{"compound": "Mn₂FeCo", "space_group": "Amm2, No. 38", "system": "+1% isotropic strain within the (001) plane", "method": "r2SCAN", "d_max from Co to its first coordination shell [angstrom]": 2.494, "out-of-plane strain normal to (001) [%]": -0.739}
{"compound": "ordered Zr₀.₇₅Ti₀.₂₅O₂", "space_group": "I-42m, No. 121", "system": "+0.8% isotropic strain within the (001) plane", "method": "PBEsol", "remark": "doubtful", "electron effective mass m* [m_e]": 2.64}
{"compound": "TiSi4C5", "space_group": "R3m", "system": "-1% uniaxial strain along [1-100]", "method": "GFN1-xTB (tight binding)", "electron effective mass m* [m_e]": 1.42}
{"compound": "Co2Al3", "space_group": "P-3m1", "method": "WC", "remark": "doubtful: it includes the strain energy of another functional's geometry", "formation energy [eV/atom]": -0.44}
{"compound": "epsilon-bismuth(III) oxide", "method": "DD-RSH-CAM", "strong-absorption onset (α = 10 μm⁻¹) [eV]": 4.609, "R at 589 nm [%]": 14.66, "refractive index at 589 nm": 2.241, "extinction coefficient k at 589 nm": 0.000, "refractive index at 193 nm": 2.634, "extinction coefficient k at 193 nm": 1.332, "experiment": "Bi2O3 (monoclinic, P21/c): refractive index = 2.45 (at 589 nm, only one index listed)"}
{"compound": "CdIn₂GeBi₄", "space_group": "I-42m, No. 121", "method": "MACE-MPA-0 (machine-learned potential)", "wavenumber of the lowest-lying optical phonon at the Brillouin zone centre (negative if imaginary) [cm^-1]": 19.70}
{"compound": "Tl₂SbBi", "space_group": "F-43m, No. 216", "method": "r2SCAN", "ρ [g/cm^3]": 7.803, "mean nearest-neighbour distance [angstrom]": 2.928, "cell parameter a [angstrom]": 13.61}
{"compound": "Ca₃Se₂S", "space_group": "Pm, No. 6", "method": "LDA", "remark": "doubtful: it includes the strain energy of another functional's geometry", "formation energy [eV/atom]": -1.93}
{"compound": "Hf₃PbO", "space_group": "Cmcm, No. 63", "system": "(010)-plane biaxial strain: -3%, cell clamped out of plane", "method": "r2SCAN", "N(E) within ~0.2 eV of E_F [states/eV per atom]": 0.463, "avg. in-plane stress (+ = tension) [GPa]": -10.37}
{"compound": "hafnium ditelluride (HfTe₂)", "space_group": "P6₃mc, No. 186", "system": "-0.8% isotropic strain within the (0001) plane", "method": "r²SCAN+D3(BJ)", "cell volume per atom [Å^3/atom]": 30.9}
{"compound": "BaAuAg", "space_group": "C2/m, No. 12", "system": "-1.5% uniaxial strain parallel to [100]", "method": "MACE-MPA-0 (machine-learned potential)", "cell volume per atom [Å^3/atom]": 29.8}
{"compound": "ordered Zr₀.₅Hf₀.₅PdSi₂", "space_group": "Pm, No. 6", "method": "WC", "cell volume per atom [Å^3/atom]": 16.1}